Calculations on the reaction [C4H9S]* + CCTBA → [C4H9S]Co2(CO)5(C6H10)* + CO (CCTBA = dicobalt hexacarbonyl tert-butylacetylene) at a full inhibitor layer of butanethiol (bound by BuSH → C4H9S* + ½ H2; 5.6 per nm²), less one molecule per cell, on bare TiN(100) (1.78 nm² cell, gas at 10 Pa) with transition-state theory on rev-vdW-DF2//r2SCAN+rVV10 (remark: not checked against measurements; a structure isn't fully relaxed; from a constrained structure, not a true saddle; its electronic state is in doubt; the reference layer relaxed to a lower form; with estimated vibrations) yield an Arrhenius activation energy Ea with the adsorbed state as initial state, T = 250 °C of 4.72 eV and a log10 of the surface reaction rate constant relative to the adsorbed state, k in s⁻¹, T = 250 °C of -32.5.

With transition-state theory on r2SCAN+rVV10, we obtain for the reaction [C6H7N]* + HfCl4 → [C6H7N]·HfCl4* at a full inhibitor layer of aniline (bound by aniline → C6H6N* + H*; 1.7 per nm²) on pristine amorphous HfO2 (1.19 nm² supercell, gas pressure 10 Pa) (remark: not checked against measurements; an unconfirmed saddle; one patch of a glass that a learned potential made; with estimated vibrations) an Arrhenius activation energy Ea with the adsorbed state as initial state, T = 250 °C of 1.46 eV, a log10 of the frequency factor for reaction of the adsorbed molecule in s⁻¹ at 250 °C of 13.1, a log10 of the surface reaction rate constant relative to the adsorbed state, k in s⁻¹, T = 250 °C of -0.9, a log10 of the backward rate constant (s⁻¹) at 250 °C of 5.2 and a log10 of the forward rate per site in s⁻¹ at 250 °C, ignoring the reverse reaction of -0.9.

With transition-state theory on r2SCAN+rVV10, we obtain for dicarbonyl(cyclopentadienyl)cobalt adsorbed on a full inhibitor layer of acetic acid (bound by AcOH + OH* → C2H3O2* + H2O; 3.4 per nm²), less one molecule per cell, on amorphous SiO2 with 4.1 OH/nm² (1.45 nm² supercell, gas pressure 10 Pa) (remark: not checked against measurements; one patch of a glass that a learned potential made; the slab has a lower form; with estimated vibrations) a log10 of the equilibrium fractional coverage by the intact molecule at 250 °C, ignoring reactions of -7.4.